First-principles data

Formula  Space group  Theory  Remark  Bulk over shear modulus  Longitudinal sound speed [km/s]  Transverse sound speed [km/s]  Mean sound speed [km/s]  Debye temperature [K]  Minimum lattice thermal conductivity [W/(m K)]
In4Te3Se  P2/c, #13  r²SCAN+rVV10  metallic, and in good metals electrons carry most of the heat  3.20  3.31  1.55  1.75  171  0.38